DFT results

reaction Ni(tmeda)Cl2(g) + 11/3 AlH3(N(CH3)3)(g) → NiAl3(s) + 2/3 AlCl3(g) + tmeda(g) + 11/3 N(CH3)3(g) + 11/2 H2(g), tmeda: tetramethylethylenediamine | ωB97M-V with measured sublimation enthalpies and rev-vdW-DF2's formation energy of the solid (remark: this method missed its lab check) | Δ_rH(298 K): -1.96 eV
α-cristobalite SiO2(101) with 4.9 single silanols per nm², reaction Hf-O-H* + Ti(OMe)4 → Hf-O-Ti(OMe)3* + MeOH (next cycle's ligand exchange; following O-H* + HfCl4 → O-HfCl3* + HCl and then O-HfCl3* + H2O → O-HfCl2(OH)* + HCl and then O-HfCl2(OH)* + H2O → O-HfCl(OH)2* + HCl and then O-HfCl(OH)2* + H2O → O-Hf(OH)3* + HCl; the grafted Hf is bonded to one O and one OH of the surface), 1.63 nm² cell | r²SCAN+rVV10 (remark: not checked against measurements) | E_ads before reaction (negative = bound): -2.19 eV | energy of reaction between isolated reactants and isolated products: -0.87 eV | ΔE_rxn from the separated reactants to the adsorbed products, prior to desorption: -2.02 eV | product desorption energy: 1.15 eV
gaseous Ti(NEtMe), name: (ethylmethylamido)titanium | CCSD(T)//ωB97X-D3(BJ) (remark: not checked against measurements) | first VDE of the corresponding monoanion: 0.90 eV
Co3 on θ-TaN(0001) terminated by a full NH layer in place of the next N, lowest flat-lying form | GGA-PBEsol (remark: an idealized termination) | shortest Co-Co distance in the cluster: 2.36 Å | nearest-neighbour distance to surface N: 1.87 Å | net Bader charge of the cluster: 0.91 e | cluster-projected net spin moment, Hirshfeld scheme: 1.2 μB | E_adh, frozen free-cluster reference (positive = bound): 7.49 eV
amorphous Ta2O5 with 4.7 OH per nm², reaction MoCl5 → MoCl4* + Cl* at a full inhibitor layer of ethanol (bound by EtOH + OH* → C2H5O* + H2O; 4.7 per nm²), less one molecule per cell,, 1.27 nm² cell, gas at 10 Pa | transition-state theory on HSE06-D3(BJ)//r²SCAN+rVV10 (remark: not checked against measurements; from a constrained structure, not a true saddle; one patch of a glass that a learned potential made; other bonds change too; the product can fall back, so it assumes a further step that takes 1 s; the slab has a lower form; with estimated vibrations) | lg(r_net / s⁻¹) per site, competing pathways excluded, T = 250 °C: -10.8 | lg(r_net / s⁻¹) per site, competing pathways excluded, T = 400 °C: -11.3 | lg(r_net / s⁻¹) per site, competing pathways excluded, T = 550 °C: -11.6
reaction MeCpH* → (MeCp)* + H* on Rh(211), MeCpH: 1-methylcyclopentadiene | harmonic transition-state theory on optB88-vdW//rev-vdW-DF2 (remark: the same calculation in rev-vdW-DF2 missed its lab check on barriers) | log10 k_f(200 °C) in s⁻¹: 6.5 | log10 k_f(300 °C) in s⁻¹: 7.6 | log10 k_f(400 °C) in s⁻¹: 8.5 | log10 of the reverse rate constant in s⁻¹ at 300 °C, per site at unit coverages: 4.5 | log₁₀ of the surface reaction probability per collision from the gas phase at 300 °C: 0.0
K–Kr pair (neutral atoms, isolated), lowest electronic state found, spin-unrestricted | scalar-relativistic r²SCAN | net unpaired electron count at an internuclear distance of 2 Å: 1 | net unpaired electron count at an internuclear distance of 2.2 Å: 1 | net unpaired electron count at an internuclear distance of 2.4 Å: 1 | net unpaired electron count at an internuclear distance of 2.6 Å: 1 | net unpaired electron count at an internuclear distance of 2.8 Å: 1 | net unpaired electron count at an internuclear distance of 3 Å: 1
W (110), bare, bis(ethylcyclopentadienyl)ruthenium adsorbed on a full inhibitor layer of aniline (bound by aniline → C6H6N* + ½ H2; 2.0 per nm²), less one molecule per cell,, 1.48 nm² cell | optB88-vdW//r²SCAN+rVV10 (remark: not checked against measurements) | adsorption energy for molecular (undissociated) adsorption, negative if favourable: -2.88 eV
non-crystalline InGaZnO4, In atom (neighbours O at 2.13, 2.13, 2.18, 2.20, 2.23 and 2.37 Å; nearest metal Ga at 2.99 Å; 4.37 Å from the defect) at interstitial H (charge 0; as H on metal; nearest metals Zn at 1.7 Å, In at 2.2 Å, Ga at 2.7 Å, Ga at 3.1 Å and Ga at 3.2 Å) | LAK on r²SCAN geometries (remark: a learned potential made the glass; the structure isn't a minimum in HSE06; the isotropic part lacks core polarization; this form is never the stable one in HSE06) | isotropic hyperfine constant A_iso of ¹¹⁵In: -29.7 MHz | A_min(¹¹⁵In) (hyperfine principal value of smallest magnitude): -29.0 MHz | ¹¹⁵In hyperfine coupling tensor principal component (intermediate in magnitude): -29.7 MHz | ¹¹⁵In A-tensor principal value (largest by absolute value): -30.2 MHz
rhodium aluminide (RhAl) (#221), free-standing [100] nanowire (d = 0.95 nm), 16 atoms per repeat, as Al8Rh8 | r2SCAN meta-GGA (remark: this method missed its lab check on elements' work functions) | workfunction ϕ: 4.39 eV
gas-phase dissociative electron capture by BH3(AsH3) producing the rearrangement ion [BH2(AsH3)]⁻ and a free H atom | B2GP-PLYP-D3(BJ)//ωB97X-D3(BJ) (remark: not checked against measurements) | thermodynamic threshold energy at 0 K: 0.57 eV
O vacancy at the 180° domain boundary on the (010) plane in polar Pca2₁ HfO2, with the tetragonal pattern reversed and the polar layers in register, which is locally Pbca, charge +2, defect at (0.25, 0.25, 0.25) of the non-polar parent's cell, 4-fold O site, one defect per 53 Å² of wall, wall moving with oxygen staying in its cation tetrahedron | LDA on r²SCAN+rVV10 geometries (remark: not checked against measurements) | domain-wall motion barrier without the defect, for the same wall area: 1.975 eV